Calculated properties

Task: estimate the ωB97M-V//r2SCAN+rVV10 result for the reaction Ge-H* + SiH2Cl2 → Ge-Cl* + SiH3Cl (ligand's swap with surface hydrogen) on germanium (100)-(2×1) surface, dimer dangling bonds each saturated by one H (1.28 nm² cell) (remark: not checked against measurements).
Answer: adsorption energy before reaction (negative if bound) -0.37 eV, reaction energy (from the separated reactants to the separated products) 0.18 eV, reaction energy (from the separated reactants to the adsorbed products, before desorption) -0.15 eV and desorption energy of the gaseous product 0.33 eV

Q: What does RPBE//r2SCAN+rVV10 give for the etch step (*N)2(*NH)Si(OCH3) + H2O(g) → (*N)2(*NH)Si(OH) + CH3OH(g) (H2O replacing OCH3) on β-Si3N4(0001) surface with 6.0 NH2 groups and 6.0 NH groups per nm² (1.50 nm² cell) (remark: not checked against measurements)?
A: The adsorption energy before reaction (negative if bound) is -0.13 eV, the reaction energy (from the separated reactants to the separated products) is -0.49 eV, the reaction energy (from the separated reactants to the adsorbed products, before desorption) is -0.62 eV and the desorption energy of the gaseous product is 0.12 eV.

Task: estimate the rev-vdW-DF2//r2SCAN+rVV10 result for the reaction AlHMe2 → AlMe2* + H* (dissociative adsorption) on bare Cu(111) facet (0.88 nm² cell) (remark: not checked against measurements).
Answer: adsorption energy before reaction (negative if bound) -1.38 eV and reaction energy (from the separated reactants to the product) -1.49 eV

Task: estimate the rev-vdW-DF2//r2SCAN+rVV10 result for the reaction SiH4(g) → SiH3* + H* (dissociative adsorption; SiH3 goes to the As atom and H to the In atom) at a threefold atom at the trench's edge and the dimer atom that it bears (bare In and bare As) on clean InAs(001)(2×4)-β2 (2.96 nm² cell) (remark: not checked against measurements).
Answer: adsorption energy before reaction (negative if bound) -0.29 eV and reaction energy (from the separated reactants to the product) -0.24 eV

Q: What does HSE06-D3(BJ)//r2SCAN+rVV10 give for the etch step (*O)3SiF + HBr(g) → (*O)2SiBrF + *OH (HBr breaking the Si-O back bond) on amorphous SiO2 with a surface OH density of 4.1 nm⁻² (at the Si that starts bonded to F at 1.58, O at 1.60, O at 1.61 and O at 1.63 Å, whose 1.63 Å bond breaks, 1.45 nm² cell) (remark: not checked against measurements; one patch of a glass that a learned potential made; one site of one small amorphous model; the reference surface relaxed to a lower form; the surface is metastable, as it has a lower form)?
A: The adsorption energy before reaction (negative if bound) is -0.35 eV, the reaction energy (from the separated reactants to the product) is -0.67 eV and the reaction energy (from the separated reactants to the product, at the best site found) is -0.75 eV.

Q: What does rev-vdW-DF2//r2SCAN+rVV10 give for the etch step (*Si)2(*SiH)SnH + H2O2(g) → (*Si)(*SiH)SnH(OH) + *Si(OH) (H2O2 breaking the Sn-Si back bond; Sn in place of the reacting Si atom) on H-Si(100) surface (2×1, 1 H on each dimer atom) (1.18 nm² cell) (remark: not checked against measurements)?
A: The adsorption energy before reaction (negative if bound) is -0.29 eV and the reaction energy (from the separated reactants to the product) is -3.71 eV.

Task: estimate the r2SCAN+rVV10 result for the etch step Cl2(g) → Cl (on the site's neighbour Ge) + Cl (on the site's own Si), with the surface's Si-Ge parted (the first reaction of Cl2 near the Si-Si back bond of (*Ge)(*GeH)(*Si)SiH) on (100) surface of Si0.5Ge0.5 in the 2×1 reconstruction with one H at each end of every dimer (at a site with one Si that starts bonded to H at 1.49, Si at 2.36, Ge at 2.40 and Ge at 2.45 Å, 1.22 nm² cell) (remark: not checked against measurements; one random arrangement of the alloy).
Answer: adsorption energy before reaction (negative if bound) -0.27 eV and reaction energy (from the separated reactants to the product) -3.27 eV

Q: What does rev-vdW-DF2//r2SCAN+rVV10 give for the reaction WCl5 → WCl4* + Cl* (dissociative adsorption) on bare Ti(0001) facet (1.19 nm² cell) (remark: not checked against measurements; its electronic state is in doubt; may bind too weakly, as it quenches the slab's magnetism in r2SCAN+rVV10; r2SCAN+rVV10's magnetism here may be an artefact)?
A: The adsorption energy before reaction (negative if bound) is -8.14 eV.

Task: estimate the rev-vdW-DF2//r2SCAN+rVV10 result for the ligand transfer F* + TaCl5 → Cl* + TaFCl4, which hands Cl to a top La atom (originally bonded to 9 F) on LaF3(0001) (1.33 nm² cell) (remark: not checked against measurements; other bonds change too).
Answer: adsorption energy before reaction (negative if bound) -1.53 eV, reaction energy (from the separated reactants to the separated products) -0.38 eV, reaction energy (from the separated reactants to the adsorbed products, before desorption) -1.99 eV and desorption energy of the gaseous product 1.61 eV

Q: What does rev-vdW-DF2//r2SCAN+rVV10 give for the reaction AsH3(g) → AsH2* + H* (dissociative adsorption; AsH2 goes to the Ga rest atom and H to the Ga adatom) at an adatom and the nearest rest atom (bare Ga and bare Ga) on GaN (0001) surface, 2×2, Ga adatoms, otherwise adsorbate-free (1.05 nm² cell) (remark: not checked against measurements)?
A: The adsorption energy before reaction (negative if bound) is -0.85 eV and the reaction energy (from the separated reactants to the product) is -1.60 eV.

Task: estimate the RPBE//r2SCAN+rVV10 result for the etch step CH2F2(g) → CH2F (on 1 O) + F (on 1 Ge) (CH2F2 breaking its C-F bond) on pristine (110) facet of rutile-phase GeO2 (1.07 nm² cell) (remark: not checked against measurements; sensitive to the slab's thickness).
Answer: adsorption energy before reaction (negative if bound) 0.14 eV and reaction energy (from the separated reactants to the product) -0.87 eV

Task: estimate the rev-vdW-DF2//r2SCAN+rVV10 result for the reaction SiH2Cl2 → SiH2Cl* + Cl* (dissociative adsorption) on bare α-Al2O3(0001) (1.37 nm² cell) (remark: not checked against measurements).
Answer: adsorption energy before reaction (negative if bound) -0.87 eV, reaction energy (from the separated reactants to the product) -1.79 eV and reaction energy (from the separated reactants to the product, at the best site found) -2.25 eV

Q: What does r2SCAN+rVV10 give for the ligand transfer F* + Sn(acac)2 → acac* + SnF(acac), which hands acac to a top Zn atom (originally bonded to 5 F) on ZnF2(110) (1.65 nm² cell) (remark: not checked against measurements)?
A: The adsorption energy before reaction (negative if bound) is -2.31 eV and the reaction energy (from the separated reactants to the separated products) is -0.71 eV.

Q: What does HSE06-D3(BJ)//r2SCAN+rVV10 give for the reaction SiH3Cl(g) → SiH3* + Cl* (dissociative adsorption) at the two atoms of one dimer (bare Si and bare Si) on otherwise H-saturated 3C-SiC(001)-2×1 slab (1.52 nm² cell) (remark: not checked against measurements)?
A: The adsorption energy before reaction (negative if bound) is -0.83 eV and the reaction energy (from the separated reactants to the product) is -3.44 eV.

Q: What does ωB97M-V//r2SCAN+rVV10 give for the ligand transfer F* + HfCl4 → Cl* + HfFCl3, which hands Cl to a top Zn atom (originally bonded to 4 F and 1 O) on fluorinated w-ZnO(10-10) (11.9 F/nm²) (1.34 nm² cell) (remark: not checked against measurements; the surface is metastable, as it has a lower form)?
A: The adsorption energy before reaction (negative if bound) is -2.11 eV, the reaction energy (from the separated reactants to the separated products) is -0.73 eV, the reaction energy (from the separated reactants to the adsorbed products, before desorption) is -2.33 eV and the desorption energy of the gaseous product is 1.61 eV.

Q: What does HSE06-D3(BJ)//r2SCAN+rVV10 give for the reaction O-H* + Sb(NMe2)3 → O-Sb(NMe2)2* + HNMe2 (first ligand exchange) on hydroxylated monoclinic HfO2(-111), with 2.3 terminal OH and 2.3 bridging OH per nm² (1.31 nm² cell) (remark: not checked against measurements)?
A: The adsorption energy before reaction (negative if bound) is -1.94 eV, the reaction energy (from the separated reactants to the separated products) is -1.95 eV, the reaction energy (from the separated reactants to the separated products, at the best site found) is -2.43 eV, the reaction energy (from the separated reactants to the adsorbed products, before desorption) is -2.12 eV and the desorption energy of the gaseous product is 0.17 eV.